* gaseous SiMe2F, name: fluorodimethylsilicon: binary-encounter-Bethe (BEB) theory on G0W0 levels//ωB97X-D3(BJ) (remark: this method missed its lab check) peak total electron-impact ionization cross section 10.4 Å²